formula  space group  case  functional  remark  result
Hf₂Au  I4/mmm, no. 139  -  DFT-LDA  -  DOS within ~0.2 eV of EF 0.373 states/eV per atom; average band velocity magnitude at EF 4.921 10⁵ m/s
Pt₃SSe₅  P3m1, no. 156  (0001) in-plane biaxial strain of +1.5%  DFT (PBEsol)  -  DOS within ~0.2 eV of EF 0.224 states/eV per atom
Mo₅Cr₂  Fmmm, no. 69  (001) in-plane biaxial strain of +2%  DFT (PBEsol)  -  DOS within ~0.2 eV of EF 0.759 states/eV per atom; E_strain 13.89 meV/atom; average in-plane normal stress (+ tensile, − compressive) 7.612 GPa
L10 PdZn  -  uniaxially strained by +1.6% along [001], zero transverse strain  PBE+SOC  -  DOS within ~0.2 eV of EF 0.213 states/eV per atom; average band velocity magnitude at EF 11.47 10⁵ m/s
HfZrN₂  P6̄m2, no. 187  -  DFT-LDA  -  DOS within ~0.2 eV of EF 0.273 states/eV per atom; average band velocity magnitude at EF 5.927 10⁵ m/s
MgCNi3  Pm-3m  -  DFT-LDA  -  DOS within ~0.2 eV of EF 0.853 states/eV per atom
Si4GeC3  P-43m  +3% biaxial strain in the (001) plane  DFT (PBEsol)  doubtful  DOS within ~0.2 eV of EF 0.116 states/eV per atom
AlV₃O₆  Pm, no. 6  -  DFT (PBEsol)  -  DOS within ~0.2 eV of EF 0.521 states/eV per atom; degree of spin polarisation around EF 65.17 %; max. atomic spin moment ms 2.054 Bohr magnetons